Compound & System & Theory & Remark & NQCC C_Q for Ga-71 [MHz] \\
\hline
amorphous indium-gallium oxide (1:5 In:Ga) & Ga atom (bonded to 4 O; 3.19 Å from the defect) at an O vacancy with one H 2.2 Å away (charge -1; as H on metal; the missing O was bonded to 3 Ga; the metals nearest to the vacant site are Ga at 1.5 Å, Ga at 1.6 Å, Ga at 2.2 Å, In at 3.2 Å and Ga at 3.4 Å) & HSE06 on r²SCAN geometries & such values missed their lab check; a learned potential made the glass; metals trap two of the electrons, and in HSE06 such forms are almost never as stable as charge +1 & -19.2 \\
amorphous Ga2O3 & Ga atom (bonded to 4 O; 3.85 Å from the defect) at interstitial H (charge -1; as a hydroxyl; nearest metals Ga at 2.4 Å, Ga at 2.5 Å, Ga at 2.7 Å, Ga at 3.3 Å and Ga at 3.3 Å) & HSE06 on r²SCAN geometries & such values missed their lab check; a learned potential made the glass; metals trap two of the electrons; includes a lasting rearrangement of the glass & 13.7 \\